Simulation summary

NiAs-type MgS in P63/mmc, (10-12) surface | r²SCAN | surface energy: 0.80 J/m2